{"formula": "gaseous Ru(O)H⁺", "case": "triplet, cation of: hydridooxoruthenium", "xc": "B2GP-PLYP-D3(BJ)//ωB97X-D3(BJ)", "remark": "a ground state's spin is unsure", "quintet-state electronic energy with respect to the triplet state [eV]": 0.38}
{"formula": "gaseous Ru(EtCp)⁻", "case": "triplet, anion of: (ethylcyclopentadienyl)ruthenium", "xc": "r²SCAN-D4//ωB97X-D3(BJ)", "remark": "a ground state's spin is unsure", "quintet-state electronic energy with respect to the triplet state [eV]": 0.02}